Computed values

* Ca and Zr co-doped wurtzite GaN (8.33% and 8.33% of cation sites, respectively), (0001) film, in-plane biaxial strain 0%, a single quasi-random Ga40Ca4Zr4N48 configuration: r2SCAN+rVV10 (remark: not checked against measurements) longitudinal bulk acoustic wave velocity along the c axis, open circuit 7.34 km/s
* gas-phase dissociative ionization e⁻ + Zr(OMe)2 → Zr(OMe) + OCH3⁺ (rearranged) + 2 e⁻: B2GP-PLYP-D3(BJ)//ωB97X-D3(BJ) (remark: not checked against measurements; a ground state's spin is unsure; spin-contaminated) thermochemical threshold at 0 K 12.15 eV
* bare Pt(111) surface, ordered monolayer of the thiol C6H6S (R-SH → RS* + ½ H2, R = phenyl), grafting density 4.28 molecules/nm², 2 per simulation cell: BEEF-vdW on rev-vdW-DF2 geometries (remark: this kind of calculation missed its lab check; such changes were mostly too negative) work function difference (coated minus uncoated) -2.05 eV
* OH-covered Cu2O(100) (5.6 bridging OH per nm²), a model for native Cu oxide, reaction C5H7O2* + H* → Hacac at a full inhibitor layer of acetylacetone (enol) (bound by Hacac + OH* → C5H7O2* + H2O; 2.8 per nm²), 1.43 nm² periodic slab model: rev-vdW-DF2//r2SCAN+rVV10 (remark: r2SCAN+rVV10 missed its lab check on layers' densities and losses; the saddle may be that of another motion) ΔE‡ 1.81 eV
* transition state in the aqueous oxidation of the Ge-H bond of Ge(SiH3)3-H (a cluster model of SiGe) by peracetic acid, 3 further explicit waters, etchant at 1 mol/L, one-step oxidation; at this point: Ge-O forms, H-O forms, Ge-H breaks and O-O breaks: B3LYP-D4/C-PCM length of the Ge–H bond to the leaving group 1.640 Å, imaginary frequency magnitude 794 cm-1, Ge···O distance for the bond being formed 2.979 Å, bond angle between the attacking and departing groups 11 deg
* free pair of neutral gallium and palladium atoms, lowest electronic state found, relative to the separated-atom limit: scalar-relativistic MP2 (remark: not checked against measurements) pair interaction energy at an interatomic distance of 1.3 Å 35.79 eV, pair interaction energy at an interatomic distance of 1.4 Å 20.98 eV, pair interaction energy at an interatomic distance of 1.5 Å 11.65 eV, pair interaction energy at an interatomic distance of 1.6 Å 5.740 eV, pair interaction energy at an interatomic distance of 1.8 Å -0.234 eV, pair interaction energy at an interatomic distance of 2 Å -2.287 eV
* *HN(CH3)2 → *N(CH3)2 + *H on theta-CuAl2(001) (Al-terminated): RPBE//rev-vdW-DF2 (remark: not checked against measurements) reaction energy E_rxn, non-interacting separate adsorbates 0.22 eV
* amorphous SiO2 with 4.1 OH per nm², reaction Mo(cht)(CO)3 → Mo(cht)(CO)2* + CO (Mo(cht)(CO)3 = tricarbonyl(cycloheptatriene)molybdenum) at a full inhibitor layer of butylphosphonic acid (bound by BuPO3H2 + OH* → PC4H10O3* + H2O; 3.4 per nm²), 1.45 nm² cell, gas at 10 Pa: transition-state theory on HSE06-D3(BJ)//r2SCAN+rVV10 (remark: not checked against measurements; from a constrained structure, not a true saddle; one patch of a glass that a learned potential made; the final products' energy is unknown; the slab has a lower form; with estimated vibrations) log10(r_net / s⁻¹) per site at 150 °C, competing reactions neglected -41.5, log10(r_net / s⁻¹) per site at 250 °C, competing reactions neglected -33.8, log10(r_net / s⁻¹) per site at 350 °C, competing reactions neglected -28.6
* free pair of neutral sodium and lanthanum atoms, lowest electronic state found, relative to the separated-atom limit: scalar-relativistic CCSD(T) (remark: not checked against measurements) pair interaction energy at an interatomic distance of 0.2 Å 10785.6 eV, pair interaction energy at an interatomic distance of 0.25 Å 6647.6 eV, pair interaction energy at an interatomic distance of 0.3 Å 4416.4 eV, pair interaction energy at an interatomic distance of 0.35 Å 3050.3 eV, pair interaction energy at an interatomic distance of 0.4 Å 2145.6 eV, pair interaction energy at an interatomic distance of 0.45 Å 1548.8 eV
* WSe2/MoSe2/WSe2 trilayer with AbA BcB CaC stacking (bottom to top), site letters run upward, cations lowercase and anions uppercase, layers constrained to equal in-plane lattice constants: LDA (remark: not checked against measurements; the LDA lacks long-range dispersion) interlayer binding energy Eb per interface 12.80 meV Å⁻²
* scission of surface-bound CCN into surface-bound CN and a carbon adatom on the Al/Ni termination of NiAl(110): optB88-vdW//rev-vdW-DF2 (remark: not checked against measurements) reaction energy E_rxn, non-interacting separate adsorbates -0.11 eV
* ZrO2:Nd (Pca2₁, 6.25% cation-site substitution, 1.56% of O sites vacant for charge balance), zero external stress, random alloy modelled by one Zr30Nd2O63 SQS: r2SCAN+rVV10 (remark: not checked against measurements) a lattice parameter 5.295 Å, b lattice parameter 5.083 Å, unit-cell edge c 5.121 Å